First-principles data

Task: estimate the ensemble Monte Carlo (on r2SCAN's valleys corrected by HSE06) result for Ruddlesden-Popper barium orthostannate (space group I4/mmm) (bands: hse06, direction: fastest, kelvin: 228, field: 300, length: 50).
Answer: electron vd,max (228 K) 1.79 10⁷ cm/s, applied field at 228 K needed to bring electrons to 90% of their highest drift velocity 410 kV/cm, 228 K electron velocity roll-off from the peak field Ep to 2E_p 19 %, drift velocity of electrons at 228 K in an electric field of 300 kV/cm 1.40 10⁷ cm/s, average carrier energy for electrons at 228 K under a 300 kV/cm applied field 0.080 eV and mean electron velocity over the first 50 nm of travel (E = 300 kV/cm, T = 228 K) 1.37 10⁷ cm/s